DFT results

Within r²SCAN, Mg on Zr's site next to interstitial H in monoclinic ZrO2 (P21/c) (charge -1, atom: O with 3 Zr at 2.10 to 2.24 Å and 1 Mg at 2.14 Å, 2.1 Å from the defect) is found to have a ground-state Bader charge of O of -1.39 e and a Bader charge difference Δq of O (defective minus pristine crystal) of -0.03 e.

SiH2CH2CHCH2* → CH2CHCH2* + SiH2* on Co/Si-terminated CoSi(100) was studied in optB88-vdW//rev-vdW-DF2 (remark: the same calculation in rev-vdW-DF2 missed its lab check), where its activation energy from the adsorbed reactant equals 1.01 eV.

an O_3≡Si• defect near the interface of SiO2 on the polar faces of 4H-SiC (4.6 Å into the amorphous SiO2 from interface 1, the Si face, (0001), of 4H-SiC against SiO2, total charge 0, reaction: Si-Cl + H2O → Si-OH + HCl) was studied in r²SCAN (remark: one path at one site in one model; an end point may not be fully relaxed; a higher saddle may be missing; not checked against measurements), where its barrier for the forward reaction equals 1.32 eV.

gaseous InMeF2 (name: difluoro(methyl)indium) was studied in ωB97M-V//ωB97X-D3(BJ) (remark: not checked against measurements), where its vertical IP equals 11.69 eV, its adiabatic ionisation potential (AIP) equals 10.53 eV, its VEA equals 0.16 eV, its adiabatic EA equals 1.39 eV and its anion vertical detachment energy equals 2.37 eV.

a-SiO2 (low density) containing one interstitial Na atom (ensemble mean over amorphous models, lowest-energy site in each) was studied in HSE06 on r2SCAN geometries (remark: not checked against measurements; the glass is a bond-switching model; charge or spin leaves the guest in some cells), where its (0/+) charge transition level above the VBM equals 6.62 eV.

2L-PtSe2 (antiparallel, AbC AcB → AbC BaC sliding) (bottom-up stacking notation, uppercase anions) was studied in r2SCAN+rVV10 (remark: not checked against measurements), where its shear domain wall energy γDW from the Frenkel-Kontorova model equals 0.895 eV/nm, its tensile domain wall energy (Frenkel-Kontorova model) equals 1.492 eV/nm and its tensile domain wall width (Frenkel-Kontorova model) equals 5.21 nm.

Zinc-site germanium (Ge_Zn) in indium gallium zinc oxide (R3m) was studied in r2SCAN with HSE06 band edges + a hydrogenic model with r2SCAN's band mass (remark: the host's gap may be too narrow), where its (+/2+) charge transition level above the VBM equals 2.92 eV, its (+/2+) charge transition level below the CBM equals 0.11 eV, its (0/+) charge transition level above the VBM equals 3.00 eV and its (0/+) charge transition level below the CBM equals 0.03 eV.

Within optB88-vdW//rev-vdW-DF2, the reaction OC(O)CFO* → CFC(O)O* + O* on Cu(111) (remark: not checked against measurements) is found to have a ΔE_rxn (species adsorbed separately) of 1.83 eV.